First-principles data

crystal	symmetry	theory	remark	lowest q = 0 optical phonon frequency ν_opt (minus sign if imaginary) [cm-1]
MoAu5	Cmmm	SevenNet-0 (machine-learned potential)	not the ground state	26.99